Simulation summary

formula  system  method  remark  reaction energy (each species adsorbed separately) [eV]
reaction Al(hfac)I* → AlI* + hfac* on Al-terminated θ-CuAl2(001)  hfac: hexafluoroacetylacetonate  optB88-vdW//rev-vdW-DF2  this method puts whole depositions too far uphill; the surface itself rearranges  0.22